Compound	Symmetry	Case	Method	Remark	Result
Al4InP4Sb	R3m, No. 160	-3% [11-20] uniaxial strain	r2SCAN meta-GGA	-	a-axis lattice constant 4.027 Å; unit cell dimension c 49.68 Å; D_calc 3.413 g/cm3; avg. NN distance rNN 2.398 Å; minimum distance from P to its nearest neighbors 2.354 Å; longest P–neighbour distance in the first coordination sphere 2.504 Å
In2N7Sc2Y3	I4/mmm, No. 139	-	SevenNet-l3i5 (machine-learned potential)	-	lowest Γ-point phonon frequency excluding acoustic modes (imaginary reported as negative) 71.58 1/cm
FeZn3Zr2	R-3m, No. 166	-	vdW-DF-cx	-	magnetic moment per atom 0.00 Bohr magnetons per atom
AsLiOSr2	P4/mmm, No. 123	-	rMS-RPBEl	doubtful: the gap is so narrow that the bands may be inverted	reciprocal of the direction-averaged inverse hole effective mass 0.199 mₑ